DFT results

We ran r²SCAN on CoLa₈BaSi₆O₂₆ (space group P3) and found that its D_calc is 5.42 g/cm^3, its formation energy with respect to competing phases is 18 meV/atom and its cohesive energy is 6.75 eV/atom.

When Ta₅Ba₂O₉ (space group P4/mmm) is calculated with r²SCAN, the D_calc is 10.35 g/cm^3, the formation energy with respect to competing phases is 15 meV/atom, the cohesive energy is 7.17 eV/atom and the density of states at the Fermi level is 0.13 per eV per atom.

We ran r²SCAN on NiSb₃ (space group Im3̄) and found that its D_calc is 7.26 g/cm^3, its formation energy with respect to competing phases is 15 meV/atom, its cohesive energy is 3.20 eV/atom and its density of states at the Fermi level is 0.63 per eV per atom.

Experiment gives ZrSiO4 (I41/a) a density of 5.19 g/cm³ (scheelite type). We ran r²SCAN on reidite (ZrSiO₄) (space group I4₁/a) and found that its D_calc is 5.15 g/cm^3, its formation energy with respect to competing phases is 69 meV/atom and its cohesive energy is 6.97 eV/atom.

When RbCu2S3 (space group Cmcm) is calculated with r2SCANh, the D_calc is 3.90 g/cm^3 and the formation energy with respect to competing phases is 29 meV/atom.

We ran r²SCAN on Ru₂BiO₇ (space group I2₁2₁2₁) and found that its D_calc is 6.58 g/cm^3, its formation energy with respect to competing phases is 94 meV/atom, its cohesive energy is 4.46 eV/atom and its density of states at the Fermi level is 0.17 per eV per atom.

In the lab, GeAs (tetragonal high-pressure phase (distorted NaCl), quenched, I4mm) shows a density of 6.1 g/cm³ (X-ray density). When GeAs (space group R3m) is calculated with r²SCAN, the D_calc is 4.84 g/cm^3, the formation energy with respect to competing phases is 17 meV/atom and the cohesive energy is 3.42 eV/atom.

When NiK₂H₅ (space group P4/mmm) is calculated with r²SCAN, the D_calc is 1.92 g/cm^3, the formation energy with respect to competing phases is 6 meV/atom and the cohesive energy is 2.52 eV/atom.

When alpha-FeC₂O₄·2H₂O is calculated with r²SCAN, the D_calc is 2.37 g/cm^3, the formation energy with respect to competing phases is 47 meV/atom and the cohesive energy is 4.71 eV/atom.

We ran r2SCAN+rVV10 on Al₂CS (space group R3̄m) and found that its D_calc is 2.65 g/cm^3, its formation energy with respect to competing phases is -27 meV/atom and its cohesive energy is 5.30 eV/atom.

As measured, InP (F-43m) has a density of 4.78 g/cm³ (zincblende) and a cohesive energy of 155.7 kcal/mol, or 3.376 eV per atom (298 K). We ran r²SCAN on zinc-blende InP (space group F4̄3m) and found that its D_calc is 4.70 g/cm^3, its formation energy with respect to competing phases is -281 meV/atom and its cohesive energy is 3.27 eV/atom.

When PdCuS₂ (space group P4₂/mmc) is calculated with r²SCAN, the D_calc is 5.37 g/cm^3, the formation energy with respect to competing phases is 31 meV/atom, the cohesive energy is 3.82 eV/atom and the density of states at the Fermi level is 0.52 per eV per atom.

In experiments on NaBr (Fm-3m), the density is 3.203 g/cm³ (rock salt, 298 K, X-ray density) and the cohesive energy is 3 eV per atom (NaCl type). When rock-salt NaBr (space group Fm3̄m) is calculated with r²SCAN, the D_calc is 3.25 g/cm^3, the formation energy with respect to competing phases is -449 meV/atom and the cohesive energy is 3.01 eV/atom.

When SrGe₃ (space group I4/mmm) is calculated with r²SCAN, the D_calc is 5.57 g/cm^3, the formation energy with respect to competing phases is 144 meV/atom, the cohesive energy is 3.64 eV/atom and the density of states at the Fermi level is 0.38 per eV per atom.

When half-Heusler ScNiSb (space group F-43m) is calculated with r²SCAN, the D_calc is 6.67 g/cm^3, the formation energy with respect to competing phases is -239 meV/atom and the cohesive energy is 4.73 eV/atom.

We ran r²SCAN on Ag₃SrSb₂ (space group C2/m) and found that its D_calc is 7.29 g/cm^3, its formation energy with respect to competing phases is 33 meV/atom, its cohesive energy is 2.99 eV/atom and its density of states at the Fermi level is 0.25 per eV per atom.